DFT results

Hf4Ti3C2N5 in R3m by HISS -> average DOS within approximately ±0.4 eV of the Fermi level 0.229 states/eV per atom
MoNi9Ga2 in P4/mmm, neutral Mo-on-Ga antisite, 48-atom cell by PBEsol -> average DOS within approximately ±0.4 eV of the Fermi level 0.736 states/eV per atom
Ni4Ag3In3 in P-3m1 by r²SCAN -> average DOS within approximately ±0.4 eV of the Fermi level 0.553 states/eV per atom
Sc$_{2}$IrCu in Fm$\bar{3}$m, no. 225, Zr-for-Sc substitution (ZrSc), 1 out of 16 by r2SCAN+SOC -> average DOS within approximately ±0.4 eV of the Fermi level 0.547 states/eV per atom